First-principles data

When ZnAlGaSe4 [Imma, No. 74] is calculated with vdW-DF (remark: doubtful: the gap is so narrow that the bands may be inverted), the electron effective mass is 0.04 m_e.
We ran rVV10 on BiSb3P4S4 [P1, No. 1] (remark: doubtful) and found that its electron effective mass is 0.31 m_e.